Calculated properties

compound, space group, case, functional, remark, specific surface energy [J m⁻²]
TiMo6(0 0 1) surface, "Fmmm, no. 69", 15.4 Å film, r²SCAN, -, 3.0
CsPSSe2(1 1 0) surface, "Immm, no. 71", 22.7 Å film, r2SCAN+SOC, doubtful: it includes the strain energy of another functional's geometry, 0.1
Sc3Pd2(1 1 0) surface, "P4/mmm, no. 123", 9.2 Å film, LDA, doubtful: it includes the strain energy of another functional's geometry, 1.4
TaCo3, P63/mmc, "(0001) surface, 6.2 Å film", HSE03, doubtful: it includes the strain energy of another functional's geometry, 1.2
V2W7(10-10) surface, "P-3m1, no. 164", 3.8 Å film, PET-MAD-S 1.6 (machine-learned potential), -, 3.6
InAl5(1 1 0) surface, "P4/mmm, no. 123", 10.4 Å film, GAM, -, 1.3
Y2Pt6Al, C2/m, "(001) surface, 12.0 Å film", r²SCAN, -, 0.9
InGa2AlP4, P3m1, "(11-20) surface, 5.9 Å film", PET-OMat-S+D3(BJ) (machine-learned potential), -, 0.9
CsCl-type DyAl(1 1 0) surface, -, 5.0 Å film, MACE-MPA-0 (machine-learned potential), -, 1.0
Cd2OTe(1 1 0) surface, "I-42d, no. 122", 6.1 Å film, TM, doubtful: it includes the strain energy of another functional's geometry, 0.5
RaFAt(1 0 1) surface, "P4/nmm, no. 129", 8.3 Å film, PET-MAD-S 1.6 (machine-learned potential), -, 0.4
Ta2WMo(1 1 0) surface, "P4/mmm, no. 123", 4.5 Å film, GGA-PBEsol, -, 3.1
ZrFe4Si2(0 0 1) surface, "P4_2/mnm, no. 136", 3.7 Å film, PBEsol+SOC, doubtful: it includes the strain energy of another functional's geometry, 2.6
YbMgSn(10-10) surface, "P-62m, no. 189", 13.0 Å film, GGA-PBEsol, -, 1.1
In8Sn3(1 0 0) surface, "C2/m, no. 12", 5.1 Å film, HSE12, doubtful: it includes the strain energy of another functional's geometry, 0.4
In2Al2AsSb3(11-20) surface, "P3m1, no. 156", 4.4 Å film, LDA, doubtful: it includes the strain energy of another functional's geometry, 0.5
Ni2Si(1 1 1) surface, "Fm-3m, no. 225", 9.1 Å film, LDA, doubtful: it includes the strain energy of another functional's geometry, 1.7
Ga2GeSe(1 1 0) surface, "I-42d, no. 122", 10.1 Å film, r²SCAN, -, 0.6
Ba2Mg6Sn3(10-10) surface, "P-62m, no. 189", 22.7 Å film, HISS, doubtful: it includes the strain energy of another functional's geometry, 0.6
InGaAl3Sb5(0 1 0) surface, "Imm2, no. 44", 4.4 Å film, PET-OMat-S (machine-learned potential), -, 0.4
SrPd2P4(1 0 0) surface, "I4/mmm, no. 139", 13.8 Å film, HISS, doubtful: it includes the strain energy of another functional's geometry, 0.5
MgBi2O6(0 0 1) surface, "P4_2/mnm, no. 136", 19.6 Å film, LDA, doubtful: it includes the strain energy of another functional's geometry, 2.0
NiS2(1 0 0) surface, "Pnnm, no. 58", 4.5 Å film, GGA-PBEsol, -, 0.8
Ti2V4W3(10-11) surface, "P-3m1, no. 164", 10.2 Å film, GGA-PBEsol, -, 2.9